Computed values

* Mg$_2$SiGeO$_6$ [R3, No. 146]: DFT (PBE) enthalpy of mixing ΔH$_{mix}$ from the R32 end members MgGeO$_3$ and MgSiO$_3$ -0.657 meV/atom